First-principles data

Q: What does DD-PBE0 on HSE06 geometries give for Cu at an interstitial site paired with Ca on the Hf site in monoclinic HfO2 (P21/c) (charge +2, spin 1/2, about C1 symmetry, nucleus: Hf with 7 O at 2.07 to 2.18 Å, 2.07 Å from the atom with the most spin) (remark: the isotropic part lacks core polarization)?
A: The A_iso(¹⁷⁷Hf) is -21.2 MHz and the ¹⁷⁷Hf anisotropic hyperfine parameter b (A∥ = a + 2b) is 0.84 MHz.